Calculated properties

compound	space group	system	functional	result
TiWAl6	C2/m	-0.5% uniaxial strain along [100]	LAK	density of states within about 0.2 eV of the Fermi level 0.176 states/eV per atom
cubic Cr1 Mo3	Fm-3m	at 5 gigapascals	optB88-vdW	density of states within about 0.2 eV of the Fermi level 0.607 states/eV per atom; shear modulus (Hill average) 116.6 GPa; Young's modulus (Hill average) 306.4 GPa; elastic constant C11 482.8 GPa; elastic constant C12 171.2 GPa; elastic constant C44 95.83 GPa